crystal & symmetry & case & functional & remark & result & experimental value \\
\hline
Zn5S2Se2Te & I-4m2 & (100) surface, 8.1 Å film & DFT-HSE06 & - & calculated lowest direct bandgap 2.454 eV & - \\
Ti$_2$CO$_6$ & C222 & - & DFT-r2SCAN & doubtful: the cell and its end members may not have kept one structure & energy of mixing ΔE$_{mix}$ (reference states: TiO$_2$ and CO$_2$, both in space group P6222) -110.0 meV atom⁻¹ & - \\
TiNiGe$_2$ & Pmn2$_1$ & - & DFT-PBE & - & enthalpy of formation -0.32 eV per atom & - \\
Mn$_2$SbBi(11$\bar{2}$0) surface & P$\bar{6}$m2 & 8.4 Å slab & DFT-PBE & - & γ$_{surf}$ 0.80 J/m^2 & - \\
InGa2N3 & Cm & Pb substituting for In (site 1 of 2), 1 in 4 & PET-OMat-S (machine-learned potential) & - & substitution energy 2.12 eV & - \\
In2GaAl3N6 & P3m1 & neutral In-on-Al antisite (site 2 of 3), 36-atom cell & HSE06@PBE & - & calculated widest DOS gap near the Fermi level E$_F$ 1.912 eV; calculated highest occupied to lowest unoccupied eigenvalue gap 1.912 eV & - \\
iron diboride (FeB$_2$) & Pnma & (100) slab, 7.2 Å slab & vdW-DF-cx & - & E$_{vac}$ − E$_F$ 5.38 eV & - \\
ordered InTe$_{0.25}$Se$_{0.5}$S$_{0.25}$ & P3m1 & - & PBE+D3(BJ) & - & calculated widest DOS gap near the Fermi level E$_F$ 0.277 eV; calculated highest occupied to lowest unoccupied eigenvalue gap 0.277 eV & - \\
MgBe$_2$As$_2$(11$\bar{2}$0) surface & P$\bar{3}$m1 & 3.8 Å slab & LAK & - & IP 5.53 eV & - \\
Cu3InGa2S3Se3 & P31m & - & PET-MAD-S 1.6 (machine-learned potential) & - & enthalpy of formation -0.52 eV per atom & - \\
ordered Sn$_{0.5}$Si$_{0.5}$O$_2$ & Pc & - & DFT-PBEsol & - & calculated widest DOS gap near the Fermi level E$_F$ 3.113 eV; calculated highest occupied to lowest unoccupied eigenvalue gap 3.113 eV & - \\
Si$_4$GeC & Pm & Mg$_{Si}$ defect (site 7 of 8), on 1 of 24 sublattice sites & DFT-PBEsol & - & length of lattice vector a 7.500 angstrom; length of lattice vector b 3.214 angstrom; length of lattice vector c 8.467 angstrom; mean separation between the doped site and its nearest neighbour (NN) 2.202 angstrom; relative change in mean atomic volume 1.643 % & - \\
LuYPCl & R3m & - & DFT-PBEsol & - & cell volume per atom 21.2 Å^3/atom & - \\
C54 titanium digermanide(100) surface & Fddd & 6.2 Å slab & BLYP & doubtful: it includes the strain energy of another functional's geometry & γ$_{surf}$ 0.91 J/m^2 & - \\
GST124 (GeSb$_2$Te$_4$) & R3m & sheet, layer count 1 & r2SCAN+rVV10 & - & cleavage energy E$_{cl}$ 0.33 J/m^2 & - \\
NbGeCSi & P3m1 & - & DFT-PBE & - & enthalpy of formation 0.16 eV per atom & - \\
NbVN2 & Pmm2 & - & DFT-PBEsol & - & density of states N(E) averaged over approximately E$_F$ ± 0.4 eV 0.176 states/eV per atom & - \\
ordered MgSe$_{0.5}$S$_{0.5}$ & P4/mmm & - & DFT (LDA) & - & energy of mixing ΔE$_{mix}$ (reference states: MgS and MgSe, both in space group Fm$\bar{3}$m) 21.85 meV atom⁻¹ & - \\
chalcopyrite zinc tin phosphide(110) surface & - & 6.0 Å slab & HSE06@PBE & - & calculated bandgap energy 0.68 eV & bulk ZnSnP2 (chalcopyrite, I-42d): band gap = 1.45 eV \\
TiTaWN$_3$ & P3m1 & - & LAK & - & density of states N(E) averaged over approximately E$_F$ ± 0.4 eV 0.233 states/eV per atom & - \\
niobium disulphide (NbS$_2$) & P6$_3$/mmc & - & PET-OMat-S (machine-learned potential) & doubtful: it includes the strain energy of another functional's geometry & enthalpy of formation -1.00 eV per atom & NbS2 (phase not stated): formation enthalpy = -356 kJ/mol, or -1.23 eV/atom (298.15 K) \\
bcc indium(111) surface & - & 9.7 Å slab & DFT-PBE & - & E$_{vac}$ − E$_F$ 3.91 eV & In (phase not stated): work function = 4.12 eV (polycrystal or average over low-index faces) \\
ordered GaP$_{0.5}$Sb$_{0.5}$ & R3m & - & vdW-DF & - & calculated bandgap energy 0.00 eV & - \\
AgGaOS & Pmm2 & Cl$_{S}$ defect, 25% Cl-doped & r2SCAN+D3(BJ) & - & density of states N(E) averaged over approximately E$_F$ ± 0.4 eV 0.121 states/eV per atom & - \\
ε-FeSi-type nickel monosilicide & - & Ge$_{Si}$ defect, 25% Ge-doped & DFT-PBE & - & density of states N(E) averaged over approximately E$_F$ ± 0.4 eV 0.385 states/eV per atom & - \\
ordered Sc$_{0.75}$Al$_{0.25}$N(11$\bar{2}$0) surface & R$\bar{3}$m & 7.8 Å slab & SCAN & doubtful: it includes the strain energy of another functional's geometry & γ$_{surf}$ 2.94 J/m^2 & - \\
ordered Hf$_{0.5}$Zr$_{0.5}$GeS$_4$ & P422 & N$_{S}$ defect, 12.5% N-doped & optB88-vdW & - & density of states N(E) averaged over approximately E$_F$ ± 0.4 eV 0.258 states/eV per atom & - \\
LiCoAs & P4/nmm & Ga$_{Li}$ defect, 12.5% Ga-doped & DFT-PBEsol & - & length of lattice vector a 3.733 angstrom; length of lattice vector c 5.950 angstrom; avg. dopant–NN distance (9 neighbors) 2.655 angstrom; relative change in mean atomic volume 0.296 % & - \\
B2 LuAu & Pm-3m & (110) surface, 5.0 Å film & AM05 & - & E$_{vac}$ − E$_F$ 2.95 eV & - \\
ferroelectric lithium tantalate(11$\bar{2}$0) surface & - & 5.1 Å slab & DFT-PBE & - & calculated bandgap energy 3.88 eV & bulk LiTaO3 (R3c): band gap = 4.8 eV \\
IrCoNiCu & Pmm2 & - & DFT-PBE & - & enthalpy of formation 0.07 eV per atom & - \\
Mn$_3$Cu$_2$AuSn$_2$ & Pm & - & DFT-r2SCAN & - & calculated bandgap energy 0.00 eV & - \\